First-principles data

- ScTiH4 (R-3m): r2SCAN+rVV10 density ρ 3.38 g/cc, cohesive energy E_c 3.73 eV/atom, N(E_F) 0.33 per eV per atom
- orthorhombic IrSi: r2SCAN meta-GGA density ρ 12.95 g/cc, energy above the lowest-energy combination of other phases -28 meV atom⁻¹, cohesive energy E_c 6.63 eV/atom, N(E_F) 0.35 per eV per atom; vs expt.: density = 13.1 g/cm³
- Ni2O3 (C2/m): r2SCAN+U density ρ 5.43 g/cc, energy above the lowest-energy combination of other phases 98 meV atom⁻¹; vs expt.: Ni2O3 (phase not stated): density = 4.83 g/cm³
- NaMn2Te3 (P-3m1): r2SCAN meta-GGA density ρ 5.40 g/cc, energy above the lowest-energy combination of other phases 33 meV atom⁻¹, cohesive energy E_c 3.06 eV/atom, N(E_F) 0.38 per eV per atom